Calculations on Be-doped GaAlAs2 (P-4m2, 6.25% of Al sites substituted, 6.8×10²⁰ cm⁻³) (ordered alloy, periodic array of neutral dopants, at the undoped r2SCAN lattice, no spin-orbit coupling) with LAK on r2SCAN geometries (remark: the same calculation in HSE06 missed its lab check) yield a m_opt,c of the pristine host under rigid-band hole doping to the same carrier concentration of 0.498 m₀ and a m_opt,⊥c of the pristine host under rigid-band hole doping to the same carrier concentration of 0.499 m₀.
With HSE06 on r2SCAN geometries, we obtain for Zn2SnO4 (P4122):Al_Zn 12.5%, 3.1×10²¹ cm⁻³ (periodic array of neutral dopants, site beside 6 O, at the undoped r2SCAN lattice, no spin-orbit coupling) (remark: this method missed its lab check) a m*_opt ∥ c (undoped host, rigid bands, same n) of 0.556 m₀ and a m_opt,⊥c (undoped host, RBA, matched electron concentration) of 0.573 m₀.
With TASK on r2SCAN geometries, we obtain for Zn2SnO4 (P4122):Ta_Sn 12.5%, 1.5×10²¹ cm⁻³ (periodic array of neutral dopants, at the undoped r2SCAN lattice, no spin-orbit coupling) (remark: the same calculation in HSE06 missed its lab check) a m*_opt ∥ c (undoped host, rigid bands, same n) of 0.482 m₀ and a m_opt,⊥c (undoped host, RBA, matched electron concentration) of 0.489 m₀.
Calculations on Si3Ge (P-4m2) with P on 0.521% of the Si sites (1.9×10²⁰ cm⁻³) (ordered alloy, periodic array of neutral dopants, site beside 4 Si, at the undoped r2SCAN lattice, site symmetry -42m, no spin-orbit coupling) with LAK on r2SCAN geometries (remark: the same calculation in HSE06 missed its lab check; another form is close in energy, and other methods may prefer it) yield a m*_opt ∥ c (undoped host, rigid bands, same n) of 0.315 m₀ and a m_opt,⊥c (undoped host, RBA, matched electron concentration) of 0.557 m₀.
Calculations on 2H-MoSe2 (P63/mmc) with Cl on 1.56% of the Se sites (5.0×10²⁰ cm⁻³) (bulk layered crystal, periodic array of neutral dopants, at the undoped r2SCAN+rVV10 lattice, site symmetry 3m, no spin-orbit coupling) with r2SCAN on r2SCAN+rVV10 geometries (remark: the same calculation in HSE06 missed its lab check; another form is close in energy, and other methods may prefer it) yield a m*_opt ∥ c (undoped host, rigid bands, same n) of 0.609 m₀ and a m_opt,⊥c (undoped host, RBA, matched electron concentration) of 0.703 m₀.